First-principles data

When TiPtSi [P-62m] is calculated with PET-OMat-S (machine-learned potential), the lowest zone-center optical phonon frequency (negative if imaginary) is 67.93 1/cm.
We ran rVV10 on C14H16Cu2N8S4 [P-1, No. 2] (at 0.5 GPa) and found that its lowest zone-center optical phonon frequency (negative if imaginary) is 56.91 1/cm.
We ran EAM (force field) on Fe3Co4Pd3 [P3m1, No. 156] and found that its lowest zone-center optical phonon frequency (negative if imaginary) is 32.01 1/cm.
We ran PET-OMat-S (machine-learned potential) on Pd5Ag4 [I4/mmm, No. 139] and found that its lowest zone-center optical phonon frequency (negative if imaginary) is 101.2 1/cm.
When Zn2InSn2 [I4/mmm, No. 139] is calculated with DFT (LDA), the lowest zone-center optical phonon frequency (negative if imaginary) is 56.15 1/cm.
When CsKNa2Cd4P4 [I4mm, No. 107] is calculated with PET-OMAD-S (machine-learned potential), the lowest zone-center optical phonon frequency (negative if imaginary) is 57.34 1/cm.
When BaPtP6 [C2/m, No. 12] is calculated with DFT-PBEsol, the lowest zone-center optical phonon frequency (negative if imaginary) is 50.17 1/cm.
We ran SevenNet-l3i5+D3(BJ) (machine-learned potential) on YInN2 [C2/m, No. 12] and found that its lowest zone-center optical phonon frequency (negative if imaginary) is 114.4 1/cm.
We ran PET-OMat-S (machine-learned potential) on CaLaIrAu [Amm2, No. 38] and found that its lowest zone-center optical phonon frequency (negative if imaginary) is 58.97 1/cm.
We ran MACE-MPA-0+D3(BJ) (machine-learned potential) on IrSeSO8 [Cm, No. 8] and found that its lowest zone-center optical phonon frequency (negative if imaginary) is 44.41 1/cm.
We ran DFT-PBEsol on MgAl2P2 [P63/mmc, No. 194] and found that its lowest zone-center optical phonon frequency (negative if imaginary) is 61.61 1/cm.
When NbCoPtAl [F-43m, No. 216] is calculated with MACE-MPA-0 (machine-learned potential), the lowest zone-center optical phonon frequency (negative if imaginary) is 39.58 1/cm.
We ran MACE-MPA-0 (machine-learned potential) on BaSi4O9 [C2, No. 5] and found that its lowest zone-center optical phonon frequency (negative if imaginary) is 39.53 1/cm.
We ran DFT-r2SCAN on MgHg3SSe3 [P3m1, No. 156] and found that its lowest zone-center optical phonon frequency (negative if imaginary) is 14.18 1/cm.
We ran PET-OMat-S (machine-learned potential) on TiCoCuNi [F-43m, No. 216] and found that its lowest zone-center optical phonon frequency (negative if imaginary) is 131.1 1/cm.
We ran DFT-PBEsol on SrRh2SiGe [P4/nmm, No. 129] and found that its lowest zone-center optical phonon frequency (negative if imaginary) is 77.47 1/cm.
We ran HSE12s+SOC on GaSnBi2 [Fm-3m, No. 225] and found that its lowest zone-center optical phonon frequency (negative if imaginary) is 46.72 1/cm.
We ran PET-OMat-S (machine-learned potential) on SnZn4Se5 [I4/mmm] and found that its lowest zone-center optical phonon frequency (negative if imaginary) is -83.83 1/cm.
We ran SevenNet-0 (machine-learned potential) on Cu2HgPbS2Se2 [Fmm2, No. 42] and found that its lowest zone-center optical phonon frequency (negative if imaginary) is 33.78 1/cm.
When NiPd4In [Cmmm, No. 65] is calculated with DFT-PBEsol, the lowest zone-center optical phonon frequency (negative if imaginary) is 125.5 1/cm.
When FePt2Ni [P2/m] is calculated with EAM (force field), the lowest zone-center optical phonon frequency (negative if imaginary) is 64.77 1/cm.
When In5Ga3Se8 [P3m1, No. 156] is calculated with MACE-MPA-0+D3(BJ) (machine-learned potential), the lowest zone-center optical phonon frequency (negative if imaginary) is 11.90 1/cm.
We ran PET-OMat-S (machine-learned potential) on TlVS2O8 [C2/m] and found that its lowest zone-center optical phonon frequency (negative if imaginary) is 30.15 1/cm.
We ran MACE-MPA-0 (machine-learned potential) on Sr2MnNbO6 [I4/m] and found that its lowest zone-center optical phonon frequency (negative if imaginary) is 21.45 1/cm.
We ran DFT-r2SCAN on MoNi5Si6 [P4mm, No. 99] and found that its lowest zone-center optical phonon frequency (negative if imaginary) is 94.80 1/cm.
When MnRhCoGe [F-43m, No. 216] is calculated with PET-OMat-S (machine-learned potential), the lowest zone-center optical phonon frequency (negative if imaginary) is 188.5 1/cm.
We ran MACE-MPA-0 (machine-learned potential) on IrRh2Fe3Co2 [Fmmm, No. 69] and found that its lowest zone-center optical phonon frequency (negative if imaginary) is 54.65 1/cm.
When SrLaSn4 [P2/m] is calculated with MACE-MPA-0 (machine-learned potential), the lowest zone-center optical phonon frequency (negative if imaginary) is -27.91 1/cm.
When TiO2 [P63/mmc] is calculated with DFT-PBEsol, the lowest zone-center optical phonon frequency (negative if imaginary) is 20.11 1/cm, the relative permittivity εr (electronic contribution, averaged over directions) is 3.209, the polarization-averaged long-wavelength refractive index is 1.791 and the birefringence n∥ − n⊥ relative to the optic axis is 0.007. In the lab, TiO2 (anatase, I41/amd) shows a refractive index of 2.6 (at 589 nm, single value). In the lab, TiO2 (rutile, P42/mnm) shows an electronic permittivity of 7.37 (weighted mean over directions) and a size of the birefringence of 0.287 (at 589 nm).
We ran PET-OMat-S (machine-learned potential) on BaCaMn4As4 [Pm, No. 6] (remark: not the ground state) and found that its lowest zone-center optical phonon frequency (negative if imaginary) is 65.81 1/cm.
When BaCuSeF [P4/nmm, No. 129] is calculated with DFT-PBEsol, the lowest zone-center optical phonon frequency (negative if imaginary) is 23.85 1/cm, the relative permittivity εr (electronic contribution, averaged over directions) is 6.349 and the polarization-averaged long-wavelength refractive index is 2.520.
When rhombohedral KNbO3 [R3m, No. 160] is calculated with DFT-PBEsol, the lowest zone-center optical phonon frequency (negative if imaginary) is 179.3 1/cm, the relative permittivity εr (electronic contribution, averaged over directions) is 5.548, the polarization-averaged long-wavelength refractive index is 2.355 and the birefringence n∥ − n⊥ relative to the optic axis is -0.088. Measurements on KNbO3 (Amm2) find an electronic permittivity of 4.69, a refractive index of 2.33 (at 633 nm) and a size of the birefringence of 0.1478 (single crystal).